Calculated properties

LDA run on (11-20) ordered Si0.5Sn0.5 surface (P3m1), 6.4 Å film, hydrogen-capped finished: electron affinity χ = 3.56 eV
PBE run on B82-AlZr2 (P6_3/mmc) finished: DOS near E_F (about ±0.2 eV) = 0.905 states/eV per atom